Calculated properties

compound; system; theory; remark; E_fixed − E_relaxed for the in-plane lattice [meV per cation]
m-HfO2 (001) slab in vacuum (P21/c, 2 cation layers); pristine surfaces, 2D lattice optimized, areas of the initial as-cut cell; r2SCAN+rVV10; "not checked against measurements; the film left that phase as it relaxed, and what it became depends on the search"; 511.7